InZn₂Pd₈ in C2/m
functional: r²SCAN
4d orbital population per Pd atom (occupied states): 9.4
centre of gravity of the occupied Pd 4d states with respect to the Fermi energy: -2.59 eV
3d orbital population per Zn atom (occupied states): 10
centre of gravity of the occupied Zn 3d states with respect to the Fermi energy: -7.08 eV
5s orbital population per In atom (occupied states): 1.1
centre of gravity of the occupied In 5s states with respect to the Fermi energy: -6.30 eV

Bi₂CaS₂F₄ in I4/mmm
functional: r²SCAN
6s orbital population per Bi atom (occupied states): 2.0
barycentre of the filled part of the Bi 6s band referenced to the valence band edge Ev: -9.36 eV
6p orbital population per Bi atom (occupied states): 1.5
barycentre of the filled part of the Bi 6p band referenced to the valence band edge Ev: -3.66 eV
3p orbital population per S atom (occupied states): 4.7
barycentre of the filled part of the S 3p band referenced to the valence band edge Ev: -1.81 eV

Al₁₂PdLa₄ in Im3̄m
functional: r²SCAN
5d orbital population per La atom (occupied states): 2.7
centre of gravity of the occupied La 5d states with respect to the Fermi energy: -2.30 eV
4f orbital population per La atom (occupied states): 0.1
centre of gravity of the occupied La 4f states with respect to the Fermi energy: -1.40 eV
4d orbital population per Pd atom (occupied states): 9.3
centre of gravity of the occupied Pd 4d states with respect to the Fermi energy: -3.73 eV

In₃Cu₃O₈ in P2₁/c
functional: r²SCAN
3d orbital population per Cu atom (occupied states): 9.1
barycentre of the filled part of the Cu 3d band referenced to the valence band edge Ev: -2.79 eV
5s orbital population per In atom (occupied states): 0.6
barycentre of the filled part of the In 5s band referenced to the valence band edge Ev: -5.69 eV
5p orbital population per In atom (occupied states): 0.7
barycentre of the filled part of the In 5p band referenced to the valence band edge Ev: -4.02 eV

AlRuSc₄ in C2/c
functional: r²SCAN
3d orbital population per Sc atom (occupied states): 1.8
centre of gravity of the occupied Sc 3d states with respect to the Fermi energy: -1.54 eV
4d orbital population per Ru atom (occupied states): 7.5
centre of gravity of the occupied Ru 4d states with respect to the Fermi energy: -2.53 eV
3p orbital population per Al atom (occupied states): 2.8
centre of gravity of the occupied Al 3p states with respect to the Fermi energy: -1.81 eV

MgLiNaGe in F4̄3m
functional: r²SCAN
4s orbital population per Ge atom (occupied states): 1.7
barycentre of the filled part of the Ge 4s band referenced to the valence band edge Ev: -8.32 eV
4p orbital population per Ge atom (occupied states): 4.4
barycentre of the filled part of the Ge 4p band referenced to the valence band edge Ev: -2.13 eV

CaNiP4O12 in C2/c
functional: r2SCAN+U
3d orbital population per Ni atom (occupied states): 8.2
barycentre of the filled part of the Ni 3d band referenced to the valence band edge Ev: -1.84 eV
3p orbital population per P atom (occupied states): 1.1
barycentre of the filled part of the P 3p band referenced to the valence band edge Ev: -5.76 eV
2p orbital population per O atom (occupied states): 5.1
barycentre of the filled part of the O 2p band referenced to the valence band edge Ev: -2.94 eV

PaRh3H in Pm-3m
functional: r²SCAN
6d orbital population per Pa atom (occupied states): 3.1
centre of gravity of the occupied Pa 6d states with respect to the Fermi energy: -3.49 eV
5f orbital population per Pa atom (occupied states): 1.6
centre of gravity of the occupied Pa 5f states with respect to the Fermi energy: -2.34 eV
4d orbital population per Rh atom (occupied states): 8.2
centre of gravity of the occupied Rh 4d states with respect to the Fermi energy: -2.86 eV

TiV2 in P63/mmc
functional: r²SCAN
3d orbital population per Ti atom (occupied states): 2.8
centre of gravity of the occupied Ti 3d states with respect to the Fermi energy: -0.97 eV
3d orbital population per V atom (occupied states): 4.1
centre of gravity of the occupied V 3d states with respect to the Fermi energy: -1.20 eV

In₅Cu₂Hf₄ in P2/m
functional: r²SCAN
5d orbital population per Hf atom (occupied states): 3.2
centre of gravity of the occupied Hf 5d states with respect to the Fermi energy: -2.13 eV
3d orbital population per Cu atom (occupied states): 9.6
centre of gravity of the occupied Cu 3d states with respect to the Fermi energy: -3.80 eV
5s orbital population per In atom (occupied states): 1.0
centre of gravity of the occupied In 5s states with respect to the Fermi energy: -6.06 eV

Sn₄Co₄Sr₃ in I4̄3m
functional: r²SCAN
3d orbital population per Co atom (occupied states): 7.8
centre of gravity of the occupied Co 3d states with respect to the Fermi energy: -2.38 eV
5s orbital population per Sn atom (occupied states): 1.6
centre of gravity of the occupied Sn 5s states with respect to the Fermi energy: -7.67 eV
5p orbital population per Sn atom (occupied states): 3.5
centre of gravity of the occupied Sn 5p states with respect to the Fermi energy: -2.46 eV

Ba5Ge2Sb in I4/mcm
functional: r²SCAN
5s orbital population per Sb atom (occupied states): 1.8
centre of gravity of the occupied Sb 5s states with respect to the Fermi energy: -8.93 eV
5p orbital population per Sb atom (occupied states): 4.9
centre of gravity of the occupied Sb 5p states with respect to the Fermi energy: -2.18 eV